Compound	Case	Theory	Remark	Te 3d5/2 binding energy (referenced to the vacuum level, calibrated to one measured line) [eV]
gaseous bis(trimethylsilyl)tellurium (Te(SiMe3)2)	Te atom (bonded to 2 Si), molecule in isolation	RPBE ΔSCF on r2SCAN+rVV10 geometries	its lab check passed, but lacked some of these elements; its calibration, in a metal, may not carry over	578.27